With DD-r2SCANH, we obtain for Mg₂Zn₃O₅ [I4̄m2, #119] (under biaxial strain of -1% in the (001) plane) a theoretical band gap of 4.10 eV. As measured, Zn0.6Mg0.4O (alloy, wurtzite, P63mc) has an optical gap of 4.35 eV (film, 298 K, direct-gap plot, excitonic edge, barrier layer, optical transmittance).
Calculations on B₈P₃As₄Sb [Pm, #6] with HSE06 yield a volume of 13.3 Å³/atom.
With optB88-vdW, we obtain for ZrGaTl₂ [I4/mmm, #139] a density of states within about 0.2 eV of the Fermi level of 0.366 states/eV per atom and a mean Fermi velocity of 6.554 10⁵ m/s.
With r2SCAN, we obtain for Ba₂SrCaO₈ [Immm, #71] (remark: doubtful) a hole mass (harmonic mean over directions) of 2.621 m_e.